First-principles data

According to HSE06, Au(Al) in wurtzite aluminium nitride (P63mc, hexagonal) (charge +1, spin 3/2, about C3v symmetry, nucleus: N with 3 Al at 1.89 to 1.91 Å and 1 Au at 2.11 Å, 2.11 Å from the atom with the most spin, mean of 3 alike) has a principal ¹⁴N hyperfine value (smallest in size) of -0.13 MHz, a principal ¹⁴N hyperfine value (middle in size) of -0.87 MHz, a principal ¹⁴N hyperfine value (largest in size) of 18.1 MHz and a core-polarization part of the isotropic ¹⁴N hyperfine coupling of -7.79 MHz.

At the HSE06 level, C on N's site next to interstitial H in h-BN (P63/mmc) (at the measured lattice, charge -1, spin 1/2, about C3v symmetry, nucleus: N with 3 B at 1.43 to 1.45 Å, 3.02 Å from the atom with the most spin, mean of 6 alike) (remark: this charge is never the stable one) shows a principal ¹⁴N hyperfine value (smallest in size) of -0.95 MHz, a principal ¹⁴N hyperfine value (middle in size) of -1.17 MHz, a principal ¹⁴N hyperfine value (largest in size) of -1.33 MHz and a core-polarization part of the isotropic ¹⁴N hyperfine coupling of 0.23 MHz.